Computed values

RuGa3 (P42/mnm, tetragonal); B3LYP; highest zone-centre vibration of the computed cell: 295.0 cm⁻¹
MgCdHgTe3 (Cm); LDA; electron effective mass: 0.06 m_e
HfTiCu (I4mm, tetragonal); GGA-PBEsol (remark: without LO-TO splitting); highest zone-center phonon: 246 cm-1
Pt4NiAu (P4/mmm, tetragonal); HSE; density of states within about 0.2 eV of the Fermi level: 0.481 states/eV per atom; spin polarisation near the Fermi level: -26.31 %; largest spin moment on one atom: 1.341 μB
SiAsS (P-1, triclinic), +1.2% uniaxial strain along [100]; r²SCAN+D3(BJ); volume: 23 Å³/atom
In6GaSb2As5 (R3m); PET-OMAD-S (machine-learned potential) (remark: without LO-TO splitting); highest zone-center phonon: 237 cm-1
YAuAgGa (Imm2, orthorhombic); r²SCAN; density of states within about 0.4 eV of the Fermi level: 0.342 states/eV per atom; highest zone-centre vibration of the computed cell: 178.5 cm⁻¹
CuPtAg4 (C2/m, monoclinic); GGA-PBEsol; density of states within about 0.2 eV of the Fermi level: 0.316 states/eV per atom; shear modulus (Hill average): 39.24 GPa; Young's modulus (Hill average): 108.1 GPa; Poisson's ratio (Hill average): 0.378; longitudinal speed of sound in a polycrystal: 4.026 km/s; transverse speed of sound in a polycrystal: 1.785 km/s
Ba2AlTaO6 (P4/mmm, tetragonal); PET-OMAD-S (machine-learned potential); elastic constant C44: 119.9 GPa; Poisson's ratio (Hill average): 0.225; longitudinal speed of sound in a polycrystal: 6.424 km/s; transverse speed of sound in a polycrystal: 3.829 km/s; elastic Debye temperature: 540.5 K
Ba2AgO4 (I4/mmm, tetragonal); GGA-PBEsol; shear modulus (Hill average): 47.59 GPa; Young's modulus (Hill average): 123.9 GPa; elastic constant C11: 181.6 GPa; elastic constant C12: 66.33 GPa; elastic constant C13: 59.80 GPa; elastic constant C33: 200.6 GPa
ordered Mo1.5W0.5N (Pmm2, orthorhombic); r²SCAN; formation energy: -0.3 eV/atom
Na2SnGeCl6 (R3), -1% uniaxial strain along [1-100]; HSE; calculated smallest direct gap: 4.719 eV